In2Al2PAs3 in P-4m2, tetragonal, biaxial ε∥ = +1%, (110) plane by PBEsol+D4 -> lowest optical phonon at the zone centre (negative if imaginary) 53.92 cm⁻¹
Ga6P2AsSb3 in P3m1, trigonal, +2.4% uniaxial deformation along [0001] by GAM -> lowest optical phonon at the zone centre (negative if imaginary) 31.10 cm⁻¹